DFT (PBEsol) run on SnGeSb₄Te₈, isolated sheet finished: electron affinity = 4.2 eV
HSE06@PBE run on AlGaInAs₃(010) slab (No. 44), 4.2 Å film finished: electron affinity = 3.6 eV